First-principles data

Task: estimate the DFT-HSE06 result for YTaN2 (P63/mmc).
Answer: computed VBM–CBM gap 0.0 eV

Task: estimate the r2SCAN+rVV10 result for C11H16ClNO2 (P-1).
Answer: average Bader volume of C 9.0 Å3, average Bader volume of H 5.8 Å3, average Bader volume of O 16.6 Å3, average Bader volume of N 10.8 Å3 and average Bader volume of Cl 34.2 Å3

Q: What does r2SCAN+rVV10 give for Ti3SbS8 (R-3m)?
A: The EFG tensor eigenvalue Vzz for Ti is 1.05 ×10²¹ V/m², the quadrupole asymmetry parameter for titanium is 1, the absolute value of the nuclear quadrupole coupling constant of titanium is 6.25 MHz, the highest-frequency Ti NQR line is 1.20 MHz, the EFG tensor eigenvalue Vzz for Sb is -3.74 ×10²¹ V/m² and the quadrupole asymmetry parameter for antimony is 0.01.

Q: What does r2SCAN+rVV10 give for the 121Sb Mössbauer spectrum of Ba8Sb5S (I-4)?
A: The ⟨δ⟩ relative to InSb is 0.93 mm/s.

Q: What does DFT-r2SCAN give for L21 Co2TaGa?
A: The number of 4p electrons per gallium atom in filled states is 2.7 and the Ga 4p-band center vs. EF (occupied states) is -3.88 eV.

Task: estimate the DFT-r2SCAN result for the 155Gd Mössbauer spectrum of GdNi (Cmcm).
Answer: Gd IS (vs. SmPd3 source) 0.06 mm/s, quadrupolar coupling constant at the Gd nucleus 1.36 mm/s, EFG tensor eigenvalue Vzz for Gd 3.08 ×10²¹ V/m² and quadrupole asymmetry parameter for gadolinium 0.76

Task: estimate the r2SCAN+rVV10 result for Tl4OsO5 (I4).
Answer: average volume per atom 19 Å^3/atom

Task: estimate the r2SCAN+rVV10 result for RbAgHCl3 (C2/m).
Answer: electron effective mass at 10° from the c axis 0.49 m₀, electron effective mass along [010] 0.88 m₀ and me* at 10° from the (100) plane normal 0.96 m₀

Task: estimate the DFT-r2SCAN result for Sc5RuRh4 (P4/mmm).
Answer: bulk modulus 151 GPa

Task: estimate the r2SCAN+rVV10 result for Fr2TeCl4 (I4/mmm).
Answer: E_f -1.6 eV per atom

Q: What does DFT-r2SCAN give for ZnGa14Sn (P4/mmm)?
A: The C_abs/V of a small sphere in water (400–700 nm) is 2.0 μm²/μm³ and the C_abs/V of a small sphere in water (700–1350 nm) is 0.68 μm²/μm³.

Task: estimate the r2SCAN shifted to the HSE06 gap result for NaAu(SO4)2 (P21/c).
Answer: refractive index extrapolated to infinite wavelength 1.81, ε∞ 3.29, 589 nm refractive index 1.88, optical anisotropy Δn in the long-wavelength limit 0.312, double refraction for 589 nm light 0.390 and reciprocal dispersive power 14

Task: estimate the DFT-r2SCAN result for LiCa4Ag3 (Pmm2).
Answer: unscreened Drude plasma frequency ħω_p 4.20 eV, smallest principal Drude plasma energy ħω_p 3.85 eV, position of the lowest plasmon resonance 4.08 eV, transparency window width above the plasmon energy 0.00 eV, plasmonic figure of merit −ε′/ε″ at 633 nm 1.9 and solar absorptance of an opaque sample 23 %

Task: estimate the DFT-r2SCAN result for YSc3Hf (P-1).
Answer: Y 4d projected DOS at the Fermi level (states/eV per Y atom) 0.67, Sc 3d projected DOS at the Fermi level (states/eV per Sc atom) 0.84 and Hf 5d projected DOS at the Fermi level (states/eV per Hf atom) 0.98

Q: What does DFT-r2SCAN give for La2Pd6AlB (R-3m)?
A: The unscreened Drude plasma frequency ħω_p is 2.90 eV, the smallest principal Drude plasma energy ħω_p is 2.72 eV, the position of the lowest plasmon resonance is 9.34 eV, the solar absorptance of an opaque sample is 46 %, the luminous transmittance of a 10 nm thick film is 28 % and the width of the energy range where the principal components of Re ε differ in sign is 0.00 eV.

Task: estimate the DFT-r2SCAN result for Mg8GaSn2 (C2/m).
Answer: number of 5p electrons per tin atom in filled states 4.3 and Sn 5p-band center vs. EF (occupied states) -3.04 eV

Task: estimate the r2SCAN+rVV10 result for K6SrBr8 (Fm-3m).
Answer: energy above the convex hull 17 meV atom⁻¹, atomization energy per atom 3.35 eV per atom and crystallographic density Dx 2.86 g/cm^3

Task: estimate the r2SCAN+U result for Mn5V4O12 (C2/c).
Answer: computed Eg^dir 0.67 eV

Q: What does r2SCAN+rVV10 give for Y4GeTe3 (I4/mmm)?
A: The mean Bader effective charge QB of Y is 1.68 e, the mean Bader effective charge QB of Ge is -2.12 e and the mean Bader effective charge QB of Te is -1.53 e.

Q: What does DFT-r2SCAN give for NdCoGa (Pnma)?
A: The net moment of the non-4f electrons is 0.00 μB per formula unit.

Task: estimate the DFT-r2SCAN result for PdU2S4 (Fdd2).
Answer: E_f -1.6 eV per atom

Q: What does r2SCAN+U+rVV10 give for CuSiF6·4H2O (P21/c)?
A: The mean Bader effective charge QB of Cu is 1.38 e, the mean Bader effective charge QB of H is 0.65 e, the mean Bader effective charge QB of Si is 3.41 e, the mean Bader effective charge QB of O is -1.21 e and the mean Bader effective charge QB of F is -0.86 e.

Q: What does DFT-r2SCAN give for Fr4AmO5 (C2)?
A: The net magnetic moment μ is 0.0 μB/atom.

Q: What does DFT-r2SCAN give for TaCo4Al3 (I4/mmm)?
A: The computed VBM–CBM gap is 0.0 eV.

Task: estimate the DFT-r2SCAN result for Sc2NiZn16 (R3m).
Answer: wavelength at the reflectance minimum 500 nm and reflectance at the dip 53 %

Q: What does DFT-r2SCAN give for Hf2Rh4Pd2B (I4/mmm)?
A: The mean Bader effective charge QB of Hf is 1.84 e, the mean Bader effective charge QB of Rh is -0.68 e, the mean Bader effective charge QB of Pd is -0.60 e and the mean Bader effective charge QB of B is 0.24 e.

Task: estimate the r2SCAN+rVV10 result for BaSrSeS (R3m).
Answer: me* 0.42 m₀

Task: estimate the DFT-r2SCAN result for Hf2TiFe2Pd2As4 (Pm).
Answer: average volume per atom 17 Å^3/atom

Q: What does DFT-r2SCAN give for HfTiMn2 (P4/mmm)?
A: The interband contribution to ε2 at 3 eV is 14 and the interband contribution to ε2 at 5 eV is 10.

Task: estimate the DFT-r2SCAN result for ScZr2Ni9 (R-3m).
Answer: Sc 3d projected DOS at the Fermi level (states/eV per Sc atom) 0.43, Zr 4d projected DOS at the Fermi level (states/eV per Zr atom) 0.52 and Ni 3d projected DOS at the Fermi level (states/eV per Ni atom) 0.85

Task: estimate the DFT-r2SCAN result for RaCrN3 (P21/m).
Answer: Ra 6d projected DOS at the Fermi level (states/eV per Ra atom) 0.028, Cr 3d projected DOS at the Fermi level (states/eV per Cr atom) 0.24 and N 2p projected DOS at the Fermi level (states/eV per N atom) 0.090

Task: estimate the r2SCAN+rVV10 result for CaLaTe2 (P4/mmm).
Answer: C_abs/V of a small sphere in water (400–700 nm) 6.0 μm²/μm³ and C_abs/V of a small sphere in water (700–1350 nm) 24 μm²/μm³